[BEEF-vdW] LaYIrGa (010) surface (Amm2), 4.2 Å film: E_vac − EF = 2.63 eV
[HISS] YNbSn (100) surface (P4/nmm), 8.3 Å film: E_vac − EF = 3.82 eV
[rev-vdW-DF2] HfZrGe2 (Pmc21), (010) surface, 10.7 Å film: E_vac − EF = 3.98 eV
[HSEsol] Cu7In6 (R-3m), (10-11) surface, 4.4 Å film: E_vac − EF = 4.27 eV
[PBEsol+D3(BJ)] CuZnTe2 (11-20) surface (P3m1), 8.3 Å film: E_vac − EF = 5.27 eV
[HSE06] HfGe (001) surface (Cmcm), 9.6 Å film: E_vac − EF = 3.54 eV
[HSE06] Ca5Au4Ge (P4/mmm), (110) surface, 10.0 Å film: E_vac − EF = 2.93 eV
[LDA] MgZrSn (001) surface (P4/nmm), 7.8 Å film: E_vac − EF = 4.66 eV